crystal	space group	theory	magnetic moment [μB per atom]
CrNbF6	I4/mmm	r2SCAN+U	0.00